Calculated properties

crystal  symmetry  case  method  remark  result
Ge/Ce co-doped tetragonal Hf0.5Zr0.5O2 (P42/nmc) with 3.12% Ge and 3.12% Ce on the cation sites  -  σ = 0, single SQS configuration, Hf15Zr15GeCeO64  r²SCAN+rVV10  not checked against measurements  shortest cell edge in the pseudocubic setting 5.070 Å; pseudocubic lattice parameter bpc, with apc ≤ bpc ≤ cpc 5.075 Å; pseudocubic long-axis length 5.195 Å
CH3CH2I* → CH3CHI* + H* on Ir(111) at a MeCp precoverage of 1.9 nm⁻²  -  simulation cell of 1.61 nm² in the surface plane  rev-vdW-DF2  this method missed its lab check on clean surfaces' barriers; the barrier may be too high, as the path starts above the reactants' lowest state; any barrier to entering the layer is left out  ETS − E(gas-phase reactant) 0.09 eV
a-InGaZnO4  -  reaction Ga-O + H2O → Ga-OH + H-O of one molecule with one Ga-O bond, local environment of one typical 1.84 Å bond: 4 O around the attacked Ga, 2 Ga and 1 Zn around the leaving O, whose remaining bonds make 115° and 122° with that bond  rev-vdW-DF2 on r²SCAN+rVV10 geometries  not checked against measurements; a learned potential made the glass; other bonds change too; the search is unsure in glasses with a metal  reactant complex energy with respect to the isolated molecule and the empty glass 0.68 eV
β-Si3N4(0001) covered with NH2 (6.0 nm⁻²) and NH (6.0 nm⁻²)  -  band of the Si-N stretch of NH2 bonded to Si (mixed with the motion of the slab's own bonds; the higher in wavenumber of 2 such; 2 modes per cell) at the reacting site after the step N-HfCl(NH2)2* + NH3 → N-Hf(NH2)3* + HCl (earlier: HfCl4 binds at N-H and loses Cl as HCl, then NH3 replaces the grafted group's Cl with NH2, releasing HCl (twice)), lateral cell size 1.5 nm²  PBEsol  the product may have lower forms  ⟨d⟩ of the stretching bonds 1.732 Å
diffusion of F within the plane of the Σ3 (111)/[1-10] symmetric tilt GB of FCC Cu  -  -  RPBE  the same calculation in r2SCAN missed its lab check  migration barrier of the F_Cu–V_Cu complex in the [1-10] direction 0.82 eV; migration barrier of the F_Cu–V_Cu complex in the [11-2] direction 0.82 eV; Em of interstitial F along [1-10] 0.20 eV; Em of interstitial F along [11-2] 0.20 eV
amorphous In-Ga-O with In:Ga = 2:1  -  O atom (bonded to 2 In and 1 Ga at 1.88 to 2.15 Å), quenched, defect-free, sample ID 6  r2SCAN  such values missed their lab check; a learned potential made the glass  oxygen-17 quadrupolar coupling C_Q 3.26 MHz; asymmetry parameter η of the electric field gradient tensor 0.28
monoclinic zirconia  -  nitrogen incorporated on the oxygen sublattice (NO), 3-fold Zr-coordinated O site, mean distance 2.09 Å, total magnetic moment 1 μB for q = +4 and 0 μB for q = +3, metastable configuration for q = +3  HISS  it has rearranged away from the named sites; one charge is never the lowest (negative U); such values missed their lab check  emission bandwidth at 0 K for electron capture by a center of charge +4 0.53 eV
a-La2Hf2O7  -  reaction Hf-O + H2O → Hf-OH + H-O of one molecule with one Hf-O bond, at a single typical bond 2.27 Å long, where the attacked hafnium has 6 Hf–O bonds and the leaving oxygen has 2 O–Hf and 2 O–La bonds, the reacting one at 90°, 97° and 171° to the others  r²SCAN on r²SCAN+rVV10 geometries  the same calculation in r2SCAN+rVV10 missed its lab check on reaction energies; a learned potential made the glass; other bonds change too; the search is unsure in glasses with a metal; the molecule falls apart with no barrier; the energy may include a settling of the glass  ΔE_rxn (vs. free molecule + empty glass, negative = favourable) -0.29 eV
reaction Mo(N(CH3)2)4* → Mo(N(CH3)2)3* + N(CH3)2* on Si-terminated tetragonal MoSi2(112) precovered with 4.8 I per nm²  -  simulation cell of 1.65 nm² in the surface plane  optB88-vdW//rev-vdW-DF2  the same calculation in rev-vdW-DF2 missed its lab check on clean surfaces' barriers; includes a transfer of charge that depends on the cell, and is probably overstated; the surface itself rearranges; the layer rearranges into a higher form than its reference, and a lower one may exist; only an estimate, as no saddle converged  activation barrier relative to the adsorbed reactant 1.34 eV
wurtzite aluminum nitride  -  scandium-silicon pair (ScAl–SiAl), ground-state structure at each charge state q  r2SCAN  not checked against measurements  min eig(Pij), elastic dipole tensor, q = -1, EF − E_VBM = 0 (positive for expansion) 5.8 eV; intermediate principal double-force moment of the defect (elastic dipole, positive = expansive), charge -1, Fermi level at the top of the valence band 13.2 eV; largest principal value of the elastic dipole tensor in charge state -1 with the Fermi level at the VBM (positive for lattice expansion) 16.8 eV
reaction Ni(iPr-dad)2(g) + 2 SiH2Cl2(g) → NiSi2(s) + 2 iPr-dad(g) + 4 HCl(g)  -  iPr-dad: 1,4-diisopropyl-1,4-diazabutadiene  rev-vdW-DF2  this method missed its lab check, putting depositions too far uphill  ΔE_rxn (electronic) 2.58 eV; reaction free energy at 200 °C with each gas at 1 bar 0.26 eV; reaction free energy at 300 °C with each gas at 1 bar -0.19 eV; reaction free energy at 400 °C with each gas at 1 bar -0.64 eV
a 6-atom Sn cluster on Mo(110), with half a layer of O in threefold hollows (2×1)  -  lowest form found, unreacted with the surface  r²SCAN+rVV10  this method missed its lab check; a larger cell may hold a lower, longer shape; rests on an intact structure that is metastable against reacting with the surface  binding energy per atom relative to isolated adatoms (positive = bound) -0.01 eV; energy required to detach a single atom from the cluster onto the bare surface as an isolated adatom 0.06 eV; energy released per atom on forming the adsorbed cluster from free gas-phase atoms (positive if exothermic) 3.58 eV; binding energy relative to separate adsorbed clusters of 4 and 2 atoms (positive if bound) 0.32 eV; binding energy relative to separate adsorbed clusters of 3 and 3 atoms (positive if bound) 0.14 eV
zinc-blende InP  F-43m  In on P's site, charge +3, spin 1/2, about Cs symmetry, nucleus: In with 3 In at 2.87 to 3.06 Å and 2 P at 3.00 to 3.30 Å, part of the defect and with the most spin  HSE06  this charge is never the stable one  N↑ − N↓ in the atom's Voronoi cell 0.273 electrons; s contribution to the site's PAW-sphere spin magnetisation -0.006 electrons; atomic p spin population ρp (PAW sphere) 0.250 electrons; d contribution to the site's PAW-sphere spin magnetisation 0.010 electrons
interstitial H in amorphous In-Mg oxide (In:Mg = 5:1)  -  -  HSE06 (relaxed in HSE06)  a learned potential made the glass; not checked against measurements; the RPA puts such levels lower in energy  std. dev. over samples of the (+1/-1) CTL (lowest-energy site per charge state, hydride sites only at charge -1) 0.10 eV
polar Pca2₁ phase of HfO2 doped with N on 3.12% of anion sites and compensated by vacancies on 1.56% of O sites  -  clamping: polar-phase (001) plane at 0% biaxial strain, orientation: lowest in energy for this phase, cell: Hf32O61N2  HSE06 on r²SCAN+rVV10 geometries  not checked against measurements  computed band gap Eg (counting any defect levels) 4.80 eV
the reaction Cu(Me-amd)* → Cu(CH3NC(CH3)NCH2)* + H* on Al-terminated θ-CuAl2(001) precovered with 6.2 C2H5 per nm²  -  1.46 nm² cell, Me-amd: N,N'-dimethylacetamidinate  RPBE//rev-vdW-DF2  the layer has a lower arrangement that the search missed; the surface itself rearranges; the layer rearranges into a higher form than its reference, and a lower one may exist  ETS − E(gas-phase reactant) 1.83 eV; ETS(covered) − ETS(clean), both relative to the gas phase 3.94 eV
θ-alumina  -  gallium-silicon pair (GaAl–SiAl), charge 0, spin 1/2, on the Al site with 4 O at a mean 1.77 Å and the Al site with 4 O at a mean 1.77 Å, about C1 symmetry, nucleus: Ga with 4 O at 1.84 to 1.95 Å, part of the defect, 2.56 Å from the atom with the most spin  HSE06  this charge is never the stable one; the isotropic part lacks core polarization  ⁶⁹Ga isotropic hyperfine coupling 1664 MHz; ⁶⁹Ga anisotropic hyperfine parameter b (A∥ = a + 2b) 50.2 MHz
gaseous FeBr2(CO)2  -  name: dibromodicarbonyliron  ωB97M-V//ωB97X-D3(BJ)  not checked against measurements; unsure, as CCSD(T) disagrees  vertical ionization energy 9.23 eV
short-circuited Mo(110)/HfO2(001)/Mo(110) capacitor with a polar Pca2_1 film  -  8 cation planes thick, bcc Mo strained to fit the film, abrupt single-domain model, polarization counted from cubic fluorite, with 1/2 H added for each outermost cation at its top interface, polarized away from the top interface, planes counted from the interface that the polarization points away from  r²SCAN+rVV10  not checked against measurements  out-of-plane polar shift between the cation and anion sublattices at cation layer 2 0.30 Å; out-of-plane polar shift between the cation and anion sublattices at cation layer 3 0.31 Å; out-of-plane polar shift between the cation and anion sublattices at cation layer 4 0.31 Å; out-of-plane polar shift between the cation and anion sublattices at cation layer 5 0.31 Å; out-of-plane polar shift between the cation and anion sublattices at cation layer 6 0.32 Å; out-of-plane polar shift between the cation and anion sublattices at cation layer 7 0.32 Å
boron nitride  F-43m, #216  magnesium incorporated on the boron sublattice (MgB), ground-state structure at each charge state q  HSE06  not checked against measurements  V_rel (q = +1, EF = VBM) 10.0 Å^3; relaxation volume for q = +1, EF at the CBM 10.5 Å^3; lower bound over defect orientations of the formation energy change per unit tensile biaxial strain in the (001) plane, charge +1, Fermi level at VBM -421 meV/%; largest (most positive) strain derivative of the formation energy among defect orientations, (001) biaxial tension, charge state +1, Fermi level at the valence band maximum -377 meV/%; strain sensitivity of the defect formation energy under [110] uniaxial tensile stress, signed minimum over orientations (q = +1, Fermi level at VBM) -234 meV/%; formation energy change per unit tensile strain under [110] uniaxial stress, highest value over orientations, q = +1, EF at the valence band maximum -191 meV/%
V_S–F complex near the a-Al2O3/1L-MoS2 interface  -  at a depth of 1.5 Å in single-layer MoS2 from interface 1  r²SCAN+rVV10  one site in one model; not checked against measurements  energy of the passivation reaction with F2 molecules as the atom reservoir, Fermi level at the mid-gap of monolayer MoS2, exothermic < 0 -3.88 eV; passivation reaction energy (negative if exothermic) from HF, releasing 1/2 H2 (Fermi level at mid-gap of monolayer MoS2) -1.06 eV
m-hafnium oxide  -  indium-lithium pair (In_Hf–Li_i), charge 0, atom: In with 7 O at 2.14 to 2.44 Å and 1 Li at 2.36 Å, part of the defect  PBEsol ΔSCF on r²SCAN geometries  such values missed their lab check, which had only other elements  ΔEB(In 3d) relative to In_Hf (q = -1) 0.32 eV
magnesium oxide  Fm-3m, #225  nitrogen-vacancy pair (NO–VMg), charge state +1, Cs symmetry  HSE06 at r²SCAN's lattice  -  nitrogen–oxygen bond distance in the defect center 1.290 Å
amorphous Ga-Zn-O with Ga:Zn = 2:1  -  O atom (bonded to 2 Ga and 2 Zn at 1.96 to 2.09 Å), quenched, defect-free, sample ID 4  r2SCAN  such values missed their lab check; a learned potential made the glass  oxygen-17 quadrupolar coupling C_Q 1.95 MHz; asymmetry parameter η of the electric field gradient tensor 0.22
surface reaction AlH(CH3)2(a) → AlH(CH3)(a) + CH3(a) on Al-terminated Al3Ti(110) with F preadsorbed at 15.0 atoms nm⁻²  -  simulation cell of 1.4 nm² in the surface plane  optB88-vdW//rev-vdW-DF2  the same calculation in rev-vdW-DF2 missed its lab check on clean surfaces' barriers; the layer has a lower arrangement that the search missed; the barrier may be too high, as the path starts above the reactants' lowest state; the saddle has no imaginary mode on a rigid slab; the surface itself rearranges; the layer rearranges into a higher form than its reference, and a lower one may exist; may include a further rebuilding of the surface; the saddle is mainly another motion than the bond's breaking; it binds differently on the clean surface; the clean surface's value is doubtful  ETS(covered) − ETS(clean), both relative to the gas phase 1.91 eV
unsupported (10-10) nanosheet of 6 cation layers taken from the wurtzite polymorph of AlN (P6_3mc)  -  3×2 cell with bare faces: 1 Lu substituted for Al, 92 Å² cell, dopants in the central layers  LDA on r²SCAN+rVV10 geometries  not checked against measurements  solution energy (taking up rock-salt LuN and giving off wurtzite AlN) 1.598 eV per Lu; magnitude of the dopant-induced change in the vacuum potential step across the slab 0.06 eV
wurtzite zinc oxide  P63mc, #186  sodium-lithium pair (Na_Zn–Li_i), charge 0, atom: O with 1 Li at 1.87 Å, 3 Zn at 1.97 to 1.99 Å and 1 Na at 2.25 Å, 1.9 Å from the defect  r2SCAN  -  ground-state partial charge on oxygen from Bader analysis -1.34 e; shift in the QTAIM atomic charge of O from its value in the defect-free crystal -0.07 e
amorphous Ga-Zn oxide (Ga:Zn = 1:5)  -  O atom (bonded to 1 Ga and 3 Zn at 1.90 to 2.12 Å), defect-free, quenched sample 5  HSE06 on r²SCAN geometries  such values missed their lab check; a learned potential made the glass  oxygen-17 quadrupolar coupling C_Q 3.52 MHz
amorphous In-Ga-Zn-O (In:Ga:Zn = 1:3:2)  -  O atom (bonded to 1 In, 1 Ga and 1 Zn; 3.08 Å from the defect) at an O vacancy (charge +2; the missing O was bonded to 2 In and 1 Ga; nearest metals In at 2.2 Å, Ga at 2.8 Å, In at 3.0 Å, Zn at 3.2 Å and Ga at 3.3 Å)  r2SCAN  not checked against measurements; a learned potential made the glass; without the cell's charged background, about 0.2 eV higher per unit of positive charge; with the core hole its sign may differ  initial-state O 1s core-level binding energy shift relative to the O average in the defect-free film -0.33 eV; change in the atom's initial-state O 1s binding energy on introducing the defect 0.13 eV
metal-insulator-metal structure with W(110) electrodes and an amorphous Al2O3 dielectric  -  W atom (bonded to 2 O at 2.08 to 2.33 Å and 6 W at 2.68 to 3.22 Å; in the electrode's outer plane) in a stack  PBEsol ΔSCF on r²SCAN geometries  atoms' shifts narrowly missed their lab check; one small model of the interface; the stack has a lower, rebuilt form  W 4f7/2 core-electron binding energy (CEBE) from the Fermi level, with one-line calibration to experiment 31.50 eV; W 4f BE shift vs. the electrode-interior average 0.35 eV; initial-state W 4f CLS (vs. electrode interior average) 0.52 eV; W 4f BE shift due to final-state effects, relative to the mean BE inside the electrode -0.17 eV
titanium dioxide  I41/amd, #141  anatase, (010)[100] shear, remaining stresses relaxed to zero  r2SCAN  past the first instability in r2SCAN  true (Cauchy) shear stress when sheared by 38.5% 20.8 GPa; true (Cauchy) shear stress when sheared by 42% 20.7 GPa
bare NiSi(010), in the setting Pnma, whose b is the shortest axis  -  S atom (in C4H9S; bonded to C, and to 2 Si of the surface) of reacted BuSH (split into C4H9S (on Si) and H (on Si)), coverage 0.89 per nm²  PBEsol ΔSCF on r²SCAN+rVV10 geometries  its lab check passed, but had no case like this; the thin slab distorts; the surface is metastable, as it has a lower form; other products may be lower  S 2p3/2 core-level binding energy (CLBE, Fermi-level reference, aligned to one measured peak) 162.79 eV